Calculations on an Al atom (bonded to 4 O at 1.76 to 1.83 Å; 2.7 Å from the defect's centre; 1.7 Å into the amorphous Al2O3 from the interface) at an O vacancy with added N (charge +4; spin moment 1 μB; 0.4 Å into the amorphous Al2O3 from the interface) in a stack of Al2O3 on InGaZnO4 (both amorphous) with HSE06 ΔSCF (remark: atoms' shifts narrowly missed their lab check; one small model of the interface; the mean of any spin-split line; includes a wider rearrangement of the stack; an unsure alignment; atoms move off their sites; the passivant doesn't stay bonded at the defect; the frozen core made Al's shifts 12% off in test molecules) yield an Al 2p chemical shift relative to the same atom in the absence of the defect of 1.99 eV. Calculations on an Al atom (bonded to 3 O at 1.73 to 1.84 Å and 1 Al at 2.46 Å; 1.6 Å from the defect's centre; 7.2 Å into the amorphous Al2O3 from the other interface) at an O vacancy (charge 0; 6.7 Å into the amorphous Al2O3 from the interface) in a stack of Al2O3 film on the Si(001) substrate with PBEsol ΔSCF on HSE06 geometries (remark: atoms' shifts narrowly missed their lab check; one small model of the interface; includes a wider rearrangement of the stack; the frozen core made Al's shifts 12% off in test molecules) yield an Al 2p binding energy shift relative to the average inside the defect-free amorphous Al2O3 of -1.40 eV, an initial-state part of ΔE_B(Al 2p) w.r.t. the mean E_B of interior sites in amorphous Al2O3 with the defect absent of -0.89 eV and a ΔBE(Al 2p), final-state component, w.r.t. avg. BE inside defect-free a-Al2O3 of -0.51 eV.